Calculated properties

PBEsol predicts that a (010)-oriented surface of RuSeTe [Pmn2₁] (film thickness 18.5 Å) has an electron affinity of 4.61 eV.
PBEsol predicts that a (010)-oriented surface of ordered W₀.₅Mo₀.₅ [Imma] (film thickness 8.9 Å) has a γ_surf of 3.37 J m-2.
PBEsol+D3(BJ) gives a (11-20)-oriented surface of rhombohedral Bi [R-3m] (film thickness 6.9 Å) an electron affinity of 4.33 eV.
r2SCAN predicts that a two-dimensional structure of Al₅InSe₃Te₃ has a mean distance to the closest neighbouring atom of 2.536 Å, a vertical height h between the lowest and highest atoms of 5.233 Å, a unit-cell edge length a of 3.973 Å, a b lattice parameter of 20.62 Å, a mean interatomic distance between indium and its 4 nearest neighbouring atoms of 2.666 Å and a mean interatomic distance between aluminum and its 4 nearest neighbouring atoms of 2.588 Å.
PBE+D3 gives a (10-10)-oriented surface of 2H-AlN (film thickness 10.8 Å) an electron affinity of 2.97 eV. Measurements on AlN (wurtzite, P63mc) find an electron affinity of 1.9 eV (298 K).
r2SCAN predicts that a (001)-cut slab of Ge₂Mo (thickness ≈ 8 Å) has an E_vac − EF of 4.52 eV.
PBEsol gives RuPdZnPb [P4mm] a unit-cell edge length a of 3.226 Å and a cell parameter along the c axis of 6.168 Å.
PBE predicts that In_Sc in cryolite-type Cl₆Na₃Sc (on 1 of 4 sublattice sites) has a substitution energy E_sub of 4.12 eV.
PBE predicts that F_O in MnO [R-3m] (+4.5% biaxial strain in the (0001) plane, 1/16 doping) (remark: doubtful) has a total spin magnetic moment of the cell of 0.000 μB and a highest spin magnetic moment among all atomic sites of 4.074 μB.
rev-vdW-DF2 predicts that a two-dimensional structure of BiSbSnTe₄ [P2₁/m] (number of layers: 2) has a computed band gap of 0.42 eV.
PBEsol gives a (10-10)-oriented surface of CrPtTe₄ [P-3m1] (film thickness 3.4 Å) a highest spin magnetic moment among all atomic sites of 3.305 μB.
LDA predicts that a neutral C interstitial in WC [R3m] (28-atom cell, C-rich) (remark: doubtful: it includes the strain energy of another functional's geometry) has an energy of formation of 4.04 eV.
MACE-MPA-0 (machine-learned potential) predicts that neutral Hᵢ in AsGa₆P₅ [P3m1] (48-atom cell, μi = μi(pure element)) has an energy of formation of 1.22 eV.
PBEsol predicts that neutral V_Si (site 2 of 6) in C₅GeSi₆ [P1] (36-atom host supercell) has an average displacement of first-nearest-neighbor atoms away from the defect site of 0.281 Å and a largest atomic shift in the host crystal of 0.293 Å.
revPBE gives a (010)-oriented surface of CoGeNiSi [Pmc2₁] (film thickness 17.5 Å) an electronic density of states near the Fermi level (within about 0.2 eV) of 0.361 states/eV per atom.
PBE predicts that neutral Hᵢ in CrTaV₄ [F-43m] (24-atom cell, μi = μi(pure element)) has an energy of formation of -0.37 eV.
PBEsol gives Te_As (next to 4 Ga) in AsGaInP [R3m] (on 1 of 8 sublattice sites) (remark: doubtful) a substitution energy E_sub of 0.56 eV.
PBE+D3(BJ) gives Sb_Sn in HfSe₄Sn [P-3m1] (on 1 of 4 sublattice sites) a unit-cell edge length a of 3.777 Å, a cell parameter along the c axis of 12.17 Å, an average bond length at the dopant site (6 nearest neighbors) of 2.747 Å and a relative change in mean atomic volume of 0.194 %.
PBEsol gives CGe₄Si [Cm] an average nearest-neighbor distance for silicon atoms of 1.892 Å.
PBEsol predicts that SnSiGe2 [Cm] has a B0 of 58 GPa.
PBE predicts that Cl substituting for C (next to 5 Ta) in Ta3NbC4 [P-6m2] (1 in 16) has an electronic density of states near the Fermi level (within about 0.4 eV) of 0.387 states/eV per atom.
r2SCAN predicts that the (001) surface of rutile SnO2 [P42/mnm] (8.0 Å film) has an E_vac − E_VBM of 6.71 eV. Measurements on SnO2 (P42/mnm) find an ionisation energy of 7.9 eV (valence band maximum relative to vacuum).
PBEsol predicts that a (110)-oriented surface of half-Heusler PdSbSc (film thickness 6.7 Å) has a γ_surf of 1.41 J m-2.
PBEsol gives W substituting for Mo in MoNi [P4/mmm] (under +1.6% of biaxial strain in the (001) plane, 6.25% W) a unit-cell edge length a of 2.649 Å, a cell parameter along the c axis of 3.675 Å, an average bond length at the dopant site (12 nearest neighbors) of 2.631 Å and a relative change in mean atomic volume of -0.035 %.
SevenNet-0 (machine-learned potential) gives BNiPd [Pmn2₁] a formation energy per atom of -0.19 eV atom⁻¹.
SevenNet-l3i5 (machine-learned potential) gives Si_N in N₄Zr₃ [I4₁/amd] (on 1 of 16 sublattice sites) a substitution energy E_sub of 3.17 eV.
PBEsol gives a (100)-oriented surface of Ga₂In₂K [I4/mmm] (film thickness 6.9 Å) an E_vac − EF of 3.62 eV.
PET-MAD-S 1.6 (machine-learned potential) gives MoN₂Zr [P-6m2] a B0 of 217 GPa.
LAK predicts that a (11-20)-oriented surface of ordered AlAs₀.₅P₀.₅ [P3m1] (film thickness 11.9 Å) has an electron affinity of 3.62 eV.
r2SCAN+rVV10 gives a sheet of InGaS2 [R3m] (2 layers) an electron effective mass of 0.22 m0.
MACE-MPA-0 (machine-learned potential) predicts that zinc-blende InP has a polycrystalline longitudinal sound velocity of 4.856 km s⁻¹, a S-wave velocity of the polycrystalline material of 2.510 km s⁻¹ and a Debye temperature from elastic constants of 279.8 K. As measured, it has a longitudinal speed of sound of 5.13 km/s (zincblende, 300 K), a transverse speed of sound of 3.103 km/s (zincblende, 300 K, one of two shear modes) and a Debye temperature of 321 K (zincblende, 0 K).
PBE+D3(BJ) predicts that the (11-20) surface of InGaNAs [P3m1] (7.6 Å film) has an electron affinity of 4.58 eV.